## Cu2InGaS4 in I-4, No. 82
r²SCAN+rVV10 results
net magnetic moment μ: 0.00 μ_B/atom